At the PBEsol level, trigonal Al<sub>6</sub>Cu<sub>2</sub>AgPt in P3m1, No. 156 shows a calculated bandgap of 0.0 eV.
At the vdW-DF3-opt2 level, rhombohedral GaAu<sub>2</sub>RhSc<sub>4</sub> in R-3m, No. 166 shows a calculated bandgap of 0.0 eV.
According to evGW@r2SCAN, monoclinic Bi<sub>4</sub>Te<sub>4</sub>SeS in P2/m, No. 10 ([010] axis strained uniaxially by -2.25%) has a calculated bandgap of 0.8 eV.
According to PBEsol, InI in Fm-3m has a calculated bandgap of 0.8 eV.
As measured, Mo2C (hexagonal, L'3 type, P63/mmc) has a band gap of 0 eV (a metal, no gap). According to HSE06, tetragonal Mo<sub>2</sub>C in I4/mcm, No. 140 has a calculated bandgap of 0.0 eV.
At the MS2 level, LiGe2P3 in Imm2 shows a calculated bandgap of 0.6 eV.
At the PBEsol level, rhombohedral InNi<sub>3</sub>Sc<sub>4</sub> in R-3m, No. 166 shows a calculated bandgap of 0.0 eV.
According to HLE17, VPtSe₂Te₂ in #164 has a calculated bandgap of 0.0 eV.
As measured, SiC (P63mc) has a band gap of 3.2 eV (2H). At the DD-RSH-CAM level, 2H-SiC in P6<sub>3</sub>mc, No. 186 (wurtzite starting geometry) shows a calculated bandgap of 3.4 eV.
At the HSE06 level, trigonal PbZnSeTe in P3m1, No. 156 (in the unit cell of ZnHgSeTe) shows a calculated bandgap of 0.7 eV.
According to GW (G0W0@HSE06), tetragonal AuCuRb<sub>2</sub>Cl<sub>2</sub>Br<sub>4</sub> in I4/mmm, No. 139 (under an applied pressure of 0.5 GPa) has a calculated bandgap of 1.2 eV.
At the LAK level, rhombohedral Al<sub>2</sub>InSc<sub>2</sub>N<sub>5</sub> in R3m, No. 160 (under an applied pressure of 1.5 GPa) shows a calculated bandgap of 1.5 eV.